Simulation summary

According to SevenNet-l3i5 (machine-learned potential), cubic CdBe3Te4 (P-43m) has a longitudinal sound velocity vl (polycrystalline) of 3.772 km s⁻¹, a polycrystalline shear wave velocity of 2.058 km s⁻¹ and a θD from elastic constants of 230.1 K.

According to r2SCAN, Ga3Al3Sb4As2 (Pmm2) has a formation enthalpy of -0.31 eV/atom.